Crystal & Space group & Functional & Compression modulus [GPa] & experiment \\
\hline
K2ReI6 & P21/c & r²SCAN+rVV10 & 14 & - \\
PdCu2Ag & Cmmm & r²SCAN & 151 & - \\
BClN$_2$Sr$_2$ & Pnma & r²SCAN & 57 & - \\
DyMn2 & Fd-3m & r²SCAN & 56 & bulk modulus 63.2 GPa (C15) \\
ordered Hf$_{0.25}$Ti$_{0.75}$ & Pmmn & r²SCAN & 114 & - \\
Er2SiO4S & Cmce & r²SCAN & 132 & - \\
AgBi$_2$Se$_4$ & C2/m & r²SCAN+rVV10 & 39 & - \\
Co4Ni5 & I4/mmm & r²SCAN & 220 & - \\